{"compound": "Si(100)-(2×1), with one H on each dimer atom", "system": "etch step H2O2(g) → H2O (near the surface, with no covalent bond to it) + O (on a further Si and a further Si), with the surface's Si-Si parted (the first reaction of H2O2 near the Si-Ge back bond of (*Ge)2(*GeH)SiH; Ge in place of three of the site's Si neighbours), 1.18 nm² cell", "method": "r2SCAN+rVV10", "O···O separation in the transition state, a bond that is broken [Å]": 1.72, "lower bound on the barrier's imaginary frequency along the reaction coordinate at the transition state [cm^-1]": 374}